With r2SCAN+rVV10, we obtain for InCu2BiSe4 in I-42m a gap slope with pressure of -4.1 meV/GPa, a calculated gap slope with log volume of 0.25 eV, a calculated least direct gap slope with log volume of -0.50 eV and a hydrostatic bulk modulus of 60.5 GPa.
With DFT-r2SCAN, we obtain for BaAgAl2 in R-3m a resistivity times mean free path along worst axis of 34.3 ×10⁻¹⁶ Ω m² and a spin polarisation of current of -9 %.
Calculations on Sn2Mn3Se2 in R-3m with DFT-r2SCAN yield a bulk modulus of 46 GPa.
With DFT-r2SCAN, we obtain for ReLu2C2 in Pnma a shear modulus of 91.8 GPa, a Young's modulus of 226 GPa, a Poisson ratio of 0.23, a density of 12.1 g/cm³, a hydrostatic bulk modulus of 141 GPa and a universal anisotropy index of 0.25.
Calculations on AlFrSe2 in C2/c with r2SCAN+rVV10 yield an electron density of states mass of 0.25 m_e, an effective density of conduction states at 300 K of 3.1e+18 per cm³, a distance to the next conduction band of 0.83 eV, a hole mass of 1.8 m_e, a hole density of states mass of 3.4 m_e and an effective density of valence states at 300 K of 1.6e+20 per cm³.
With r2SCAN+rVV10, we obtain for RbHPo in Amm2 a unscreened plasma energy of free electrons of 4.48 eV, a least unscreened plasma energy over polarisations of 0.51 eV, a lowest plasmon of 3.78 eV, an interband onset of 3.34 eV, a width of clear window above plasmon of 0.17 eV and a plasmonic quality −ε1/ε2 at 633 nm of 3.9.
Calculations on InSc4SiN2 in P-6m2 with DFT-r2SCAN yield a nearest neighbours (Sc–N) of 2.21 Å, a nearest neighbours (Sc–Si) of 2.82 Å and a nearest neighbours (Sc–In) of 3.14 Å.
Calculations on NbCrP in P-62m with DFT-r2SCAN yield a mean Bader basin volume (Nb) of 13.6 Å³, a mean Bader basin volume (Cr) of 10.6 Å³ and a mean Bader basin volume (P) of 16.7 Å³.